Calculated properties

(11-20) hexagonal TiAs surface (P6_3/mmc, #194), 5.4 Å film; DFT (r2SCAN); density of states within about 0.4 eV of the Fermi level 0.630 states/eV per atom
SnGe (P-3m1); DFT (r2SCAN); density of states within about 0.4 eV of the Fermi level 0.181 states/eV per atom
hexagonal ZrNbN2 (P-6m2, #187); DFT (r2SCAN); density of states within about 0.4 eV of the Fermi level 0.370 states/eV per atom
orthorhombic Ru5Si3 (Pbam, #55); BLYP; density of states within about 0.4 eV of the Fermi level 0.701 states/eV per atom
Ta3Nb3V2N8 (P3m1), B substituting for N (site 7 of 8), 12.5% B; DFT (PBEsol); density of states within about 0.4 eV of the Fermi level 0.274 states/eV per atom
trigonal GeSiCSn (P3m1, #156), neutral missing Sn atom, 36-atom cell; DFT (PBE); density of states within about 0.4 eV of the Fermi level 0.203 states/eV per atom
cubic Co3NiSi8 (Pm-3m, #221), substitutional Cu impurity at the Ni site, 1 in 4; DFT (LDA) (remark: doubtful); density of states within about 0.4 eV of the Fermi level 0.274 states/eV per atom
orthorhombic ordered Ta0.5Nb0.5Cr2C3 (Pmmm, #47); DFT (PBEsol); density of states within about 0.4 eV of the Fermi level 0.731 states/eV per atom; spin polarisation near the Fermi level 34.83 %; largest spin moment on one atom 1.411 μB
(110) orthorhombic ZrGeSi surface (F222, #22), 6.6 Å film; DFT (PBE); density of states within about 0.4 eV of the Fermi level 0.560 states/eV per atom
tetragonal MgHf2N3I (P4/mmm, #123), neutral missing N atom (6-fold site), 28-atom cell; DFT (PBEsol); density of states within about 0.4 eV of the Fermi level 0.230 states/eV per atom
cubic LaFe4P12 (Im-3, #204), substitutional S impurity at the P site, 1 in 24; DFT (PBE) (remark: doubtful); density of states within about 0.4 eV of the Fermi level 0.173 states/eV per atom
hexagonal ReB2 (P6_3/mmc, #194), substitutional W impurity at the Re site, 1 in 8; DFT (PBE); density of states within about 0.4 eV of the Fermi level 0.238 states/eV per atom
hexagonal CaCuP (P6_3/mmc, #194), substitutional Cd impurity at the Cu site, 25% Cd; WC; density of states within about 0.4 eV of the Fermi level 0.254 states/eV per atom
trigonal TiCo6Si3Ge3 (P3m1, #156); LDA (VWN); density of states within about 0.4 eV of the Fermi level 0.717 states/eV per atom; largest spin moment on one atom 0.000 μB
trigonal CuZnO2 (P3m1, #156), neutral missing O atom (next to 3 Cu and 1 Zn), 36-atom cell; DFT (PBEsol); density of states within about 0.4 eV of the Fermi level 0.541 states/eV per atom
hexagonal YRu3AlSi (P-6m2, #187), neutral Al on the Y site, 36-atom cell; DFT (PBE); density of states within about 0.4 eV of the Fermi level 0.882 states/eV per atom
BaAl4 (I4/mmm), Ge substituting for Al (5-fold site), under +1.5% of biaxial strain in the (001) plane, 1 in 20; rev-vdW-DF2; density of states within about 0.4 eV of the Fermi level 0.300 states/eV per atom
tetragonal Ag6InSn (P4/mmm, #123), substitutional Cd impurity at the In site, 1 in 4; r2SCAN+SOC; density of states within about 0.4 eV of the Fermi level 0.290 states/eV per atom
Pt6Si2Ge (P-6); DFT (r2SCAN); density of states within about 0.4 eV of the Fermi level 0.192 states/eV per atom
Ti2NbCN2 (Imm2), P substituting for N (site 2 of 2), 10% P; r2SCAN+rVV10; density of states within about 0.4 eV of the Fermi level 0.383 states/eV per atom
cubic TiH2, substitutional Mn impurity at the Ti site, 1 in 8; WC; density of states within about 0.4 eV of the Fermi level 0.419 states/eV per atom; spin polarisation near the Fermi level -17.54 %; net spin moment of the cell 2.706 μB; largest spin moment on one atom 2.793 μB
IrCo3 (P-6m2), neutral Co-on-Ir antisite, 36-atom cell; DFT (PBEsol); density of states within about 0.4 eV of the Fermi level 1.138 states/eV per atom; spin polarisation near the Fermi level -19.27 %; net spin moment of the cell 46.09 μB; largest spin moment on one atom 1.739 μB
Heusler NbRu2Al, neutral missing Al atom, 32-atom cell; DFT (r2SCAN); density of states within about 0.4 eV of the Fermi level 0.339 states/eV per atom
orthorhombic LaSc2S3 (Immm, #71); DFT (PBEsol); density of states within about 0.4 eV of the Fermi level 0.551 states/eV per atom; Drude plasma energy (mean over directions) 5.403 eV; resistivity times mean free path, ρλ (mean over directions) 11.01 10⁻¹⁶ Ω m²; energy of mixing from LaS and ScS in the Fm-3m structure 80.64 meV/atom